Simulation summary

Formula  Space group  Functional  Remark  ΔHf [eV per atom]
Hf5TaSiC3  No. 156  r2SCAN meta-GGA  -  -0.61
In5GaSe6  No. 8  r2SCAN+D3(BJ)  -  -0.66
C4H9NO2Se  No. 2  r2SCAN+D3(BJ)-ATM  -  -0.41
Sc5Bi4Te  No. 139  r2SCAN meta-GGA  -  -0.95
CaInI3  No. 63  rVV10  -  -1.51
Li3MgRh4Zn4  No. 8  vdW-DF3-opt1  -  -0.30
Ir2HgGa  No. 225  vdW-DF-cx  -  0.06
Pt3SSe3Te2  No. 8  mBEEF  doubtful: it includes the strain energy of another functional's geometry  -0.36
MgSc2SiO6  R-3  OFR2  -  -3.14
PbHgZnTe3  No. 107  HSE06 hybrid DFT  doubtful: it includes the strain energy of another functional's geometry  -0.20
La3Au2Pb4  No. 12  r2SCAN+SOC  -  -0.73
Ti5Mo6Cu  No. 71  DFT (PBEsol)  -  0.04
B2PSb  No. 156  r2SCAN meta-GGA  -  0.10
ordered In2.5Ga0.5NAs2  No. 8  WC  doubtful: it includes the strain energy of another functional's geometry  0.00
NaPbHfNbO6  F-43m  DFT (PBEsol)  -  -2.54
La4Al3Cd  No. 12  OFR2  doubtful: it includes the strain energy of another functional's geometry  -0.42